Simulation summary

| Crystal | Space group | experimental value | Functional | Remark | ΔHf [eV atom⁻¹] |
|---|---|---|---|---|---|
| Ta₃HfSi₄ | Pmm2 | - | MACE-MPA-0 (machine-learned potential) | - | -0.29 |
| Bi₂Sb₂Se₃Te₃ | Cm | - | RPBE+D3 | doubtful: it includes the strain energy of another functional's geometry | -0.24 |
| AlB₂ | P6/mmm | formation enthalpy -67 kJ/mol, or -0.231 eV/atom (hexagonal) | PBE | - | -0.04 |
| Ga₄NiLu | Cmcm | - | PBE | - | -0.49 |